DFT results

r2SCAN run on Zn₅Al₄ (No. 139) finished: resistivity times mean free path along worst axis = 6.87 ×10⁻¹⁶ Ω m²
r2SCAN run on CaMg₄ (No. 87) finished: resistivity times mean free path along worst axis = 16.2 ×10⁻¹⁶ Ω m²